DFT results

[hybrid DFT (HSE06)] Ba1 Cd4 Pt2 in P4₂/mnm, tetragonal, Zn-for-Cd substitution, 1 of 16 replaced: substitution energy E_sub = 0.0 eV
[MACE-MPA-0 (machine-learned potential)] La1 O6 Pt1 Sb1 in P312, trigonal, neutral missing Sb atom, 54-atom supercell, elemental reference states: E_form = 8.8 eV
[TASK] H1 S2 Ta1 in R3m, rhombohedral, 2D form, 1-layer: E_vac − E_CBM = 3.7 eV
[DFT (r2SCAN)] Pt8 Sn1 in I4/mmm, tetragonal: near-Fermi-level density of states (DOS, window half-width ≈ 0.4 eV) = 0.893 states/eV per atom
[hybrid DFT (HSE06)] (010)-oriented As1 Ni1 Ti2 surface in P2₁/m, monoclinic, 5.4 Å thin film: work function φ = 3.7 eV
[hybrid DFT (HSE06)] HfZr2MoC4 in R3m, (11-20) surface, 4.8 Å film (remark: doubtful): near-Fermi-level density of states (DOS, window half-width ≈ 0.2 eV) = 0.350 states/eV per atom
[DFT (PBEsol)] Y6CSe5 in C2/m, (010) surface, 5.9 Å film: work function φ = 3.0 eV
[r2SCAN0] Ag1 Al1 S2 in P3m1, trigonal, Se-for-S substitution (4-fold site), 5.56% Se doping: calculated largest energy gap near the Fermi level = 3.792 eV, calculated E_LUMO − E_HOMO = 3.792 eV [measured: undoped Ag1 Al1 S2 (chalcopyrite, I-42d): band gap 3.13 eV]
[DFT (r2SCAN)] Bi2 Cl1 S4 Sc1 in C2/m, monoclinic: calculated minimum direct band gap = 2.404 eV
[DFT (r2SCAN)] trilayer nickelate La₄Ni₃O₈, Cl-for-Ni substitution (site 2 of 2), 1 of 6 replaced: a-axis length = 4.000 angstrom, cell parameter along the c axis = 26.41 angstrom, average bond length at the dopant site (4 nearest neighbors) = 2.589 angstrom, volumetric strain based on volume per atom = 3.333 %
[DFT (LDA)] N2 Sc4 Se3 in C2/m, monoclinic (remark: doubtful: it includes the strain energy of another functional's geometry): enthalpy of formation = -1.9 eV/atom
[vdW-DF3-opt2] C1 N1 Si1 Ti4 in Cmc2₁, orthorhombic (remark: doubtful: it includes the strain energy of another functional's geometry): formation energy referenced to the Cmcm phases of Ti₄SiN₂ and Ti₄SiC₂ = -14.37 meV per atom